* monoclinic Ba3Pd4Ag2 (space group C2/m): r2SCAN mean interband ε″ (800–2500 nm) 9.9
* monoclinic ScHf2ZrAs4 (space group P2/m): r2SCAN mean interband ε″ (800–2500 nm) 11